DFT results

When an O atom (bonded to C, and to Zr of the surface) of intact adsorbed Mo(CO)6 on hydroxylated monoclinic ZrO2(-111) surface (4.5 bridging OH/nm²) (coverage = 0.75/nm2) is calculated with HSE06 ΔSCF on r2SCAN+rVV10 geometries (remark: not checked against measurements), the core-level O 1s binding-energy shift (relative to O bonded to C in gaseous hexacarbonylmolybdenum) is -0.69 eV.